DFT results

Compound; Symmetry; System; Method; Remark; Surface energy γ [J m⁻²]; experiment
La5SSb4; I4/m; (001) face; r2SCAN+rVV10; -; 0.7; -
ordered ZrIn0.8Al0.2; P4/m; (210) face; r2SCAN meta-GGA; -; 1.4; -
Ag6HgBr8; Fm-3m; (110) surface; r2SCAN meta-GGA; -; 0.2; -
CaNb4O6; P4/mmm; (001) face; r2SCAN meta-GGA; -; 1.1; -
MnTa8; I4/mmm; (301) face, treated as non-magnetic; r2SCAN meta-GGA; -; 2.6; -
AgCu6; Immm; (001) face; r2SCAN meta-GGA; -; 1.4; -
ZnSe (zinc(II) selenide); P6_3mc; (11-22) face; r2SCAN meta-GGA; -; 0.6; ZnSe (F-43m): surface energy 0.6 J/m² ((110) face, fracture energy, fracture experiments)
Cs2Te3; Cmc21; (101) surface; r2SCAN+rVV10; -; 0.3; -
AgCu4Zr; F-43m; (210) face; r2SCAN meta-GGA; -; 1.9; -
defect chalcopyrite mercury gallium telluride; -; (101) face; r2SCAN meta-GGA; -; 0.3; -
In4Te; I4/m; (211) face; r2SCAN+rVV10; perhaps lowered by a distortion; 0.3; -
Ni3RhSi4; P21/m; (012) surface, no spin; r2SCAN meta-GGA; -; 1.7; -
C3FeO3S; P-1; (100) face, treated as non-magnetic; r2SCAN meta-GGA; -; 0.0; -
IrSbSm; Pnma; (210) face; r2SCAN+rVV10; -; 1.4; -
Tm4NiAl; F-43m; (311) surface, no spin; r2SCAN meta-GGA; -; 1.3; -
C2K2Pt; P-3m1; (11-20) face; r2SCAN meta-GGA; -; 0.4; -
CuNi2Zr2; Immm; (001) face, treated as non-magnetic; r2SCAN meta-GGA; -; 2.1; -
Cd5SeS4; I-4; (310) surface; r2SCAN+rVV10; -; 0.7; -
CoCu2Sc8; C2/m; (201) face; r2SCAN meta-GGA; -; 1.3; -
defect chalcopyrite zinc indium telluride; -; (103) face; r2SCAN+rVV10; -; 0.5; -
O4Y2Zn; C2/m; (001) face; r2SCAN meta-GGA; -; 0.8; -
Ga2Mg2N4Sr; Cm; (30-1) face; r2SCAN meta-GGA; may be polar; 1.3; -
CsCl-type CaPd; -; (110) face; r2SCAN meta-GGA; -; 0.8; -
Ba4O3; R-3m; (01-15) face; r2SCAN+rVV10; -; 0.4; -
In2Ti2O7; Fd-3m; (211) surface; r2SCAN meta-GGA; perhaps lowered by a distortion; 1.1; -
Rh3Cu; I4/mmm; (111) surface; r2SCAN meta-GGA; -; 2.3; -
Cu4Sr3Zn4; Immm; (411) face; r2SCAN meta-GGA; -; 0.7; -
VW2Mo2; C2/m; (100) surface; r2SCAN meta-GGA; -; 3.4; -
AsInTe3; P2_1/m; (100) face; r2SCAN meta-GGA; -; 0.0; -
Ca2Si5N8; Cc; (11-1) surface; r2SCAN meta-GGA; may be polar; 2.2; -
AgCdAlTe3; Cm; (010) surface; r2SCAN meta-GGA; -; 0.3; -
alpha-tungsten monocarbide; -; (11-20) face; r2SCAN meta-GGA; -; 4.0; WC (P-6m2): mean surface energy 2.8 J/m²